Simulation summary

[HISS] K2LiBi in Cmcm: computed bandgap = 1.02 eV
[PBEsol] Zr2PdCu3In2 in P-4m2: min. optical phonon freq. at Γ (imag. as negative) = 53.42 1/cm, ρph(300 K) in the ab plane = 19.90 μΩ-cm, phonon-limited electrical resistivity ρc at room temperature = 19.50 μΩ-cm, electron-phonon coupling constant λ = 0.227, electron MFP at room temperature = 10.73 nm
[PBEsol] cubic La₃OY in Pm3̄m, at 0.5 GPa: min. optical phonon freq. at Γ (imag. as negative) = 91.07 1/cm
[LDA] tetragonal ordered ZnS₀.₆Te₀.₄ in I4̄m2 (remark: doubtful: it includes the strain energy of another functional's geometry): E_form = -0.62 eV/atom
[HSE06] SiN2 in Pa-3, +2% uniaxial strain along [111]: computed bandgap = 6.37 eV
[r²SCAN+D3(BJ)-ATM] triclinic AlBr₅ClRb in P1: computed bandgap = 2.47 eV
[r2SCAN] rhombohedral Mn₃Te₄Zn in R3m (remark: not the ground state; without LO-TO splitting): top zone-centre optical mode = 205 1/cm
[SevenNet-l3i5 (machine-learned potential)] tetragonal ScTaY in I4mm (remark: without LO-TO splitting): top zone-centre optical mode = 219 1/cm